## ordered GaSe0.5S0.5 (R3m, no. 160), freestanding sheet, 3 layers
PBEsol+D3(BJ)+SOC results
remark: doubtful
CBM depth below vacuum: 3.74 eV

## GaAlNP (Pmc21), (110) surface, 15.2 Å film
HISS results
CBM depth below vacuum: 3.70 eV